Simulation summary

Crystal	Space group	Functional	Result
Ga3BN4	Cm	r2SCAN meta-GGA	energy separation between the two highest valence bands 0.13 eV
CaAg4Zn2	I4/mmm	r2SCAN meta-GGA	imaginary part of the interband dielectric function at 0.5 eV 69; imaginary part of the interband dielectric function at 0.75 eV 46; imaginary part of the interband dielectric function at 1 eV 41; imaginary part of the interband dielectric function at 1.25 eV 37; imaginary part of the interband dielectric function at 1.5 eV 23; imaginary part of the interband dielectric function at 2 eV 10